First-principles data

We ran r2SCAN+D3(BJ) on MoSnSi in P3<sub>2</sub>12 (under biaxial strain of -3% in the (0001) plane, other dimensions fixed) and found that its calculated band gap is 0.3 eV.
When Y2NBr3 in Ibam (at 1.5 GPa) is calculated with PBE0@PBE, the calculated band gap is 4.9 eV.
We ran GW (G0W0 from PBE) on potassium iodide in P6<sub>3</sub>/mmc (under 2 GPa) and found that its calculated band gap is 6.0 eV. As measured, KI (phase not stated) at ambient pressure has a band gap of 6.5 eV (77 K).
We ran r2SCANh on Hf<sub>2</sub>ZrS<sub>3</sub>Se<sub>3</sub> in P3m1 (-0.75% (0001) biaxial strain) and found that its calculated band gap is 0.9 eV.
When Sn<sub>3</sub>Ge<sub>3</sub>Pb<sub>4</sub> in Imm2 is calculated with LAK, the calculated band gap is 0.0 eV.
We ran GW (G0W0 from PBE) on rubidium hexafluoroarsenate in R-3 and found that its calculated band gap is 10.6 eV.
When tantalum(V) oxide in Pmmn (-1.5% (100) biaxial strain) is calculated with PW91, the calculated band gap is 2.0 eV. In the lab, unstrained Ta2O5 (phase not stated) shows a band gap of 4.0 eV (approximate).
When W<sub>3</sub>MoS<sub>2</sub>Te<sub>6</sub> in Pm (ε = -3.6% along [100], all other strain components zero) is calculated with LDA, the calculated band gap is 0.0 eV.